With DFT (PBEsol), we obtain for the band of the Si-O stretch of OH bonded to Si (mixed with the bend of OH bonded to Si; motion of the slab's own bonds; the lower in wavenumber of 2 such; 2 modes per cell) at the reacting site before the step B-O-H* + HfCl4 → B-O-HfCl3* + HCl (earlier: BCl3 binds at O-H and loses Cl as HCl, then H2O replaces the grafted group's Cl with OH, releasing HCl (twice)) on OH-terminated α-cristobalite SiO2(101) with 4.9 single Si-OH groups per nm² (in-plane cell area of 1.6 nm²) a mean length of the stretching bonds of 1.636 Å.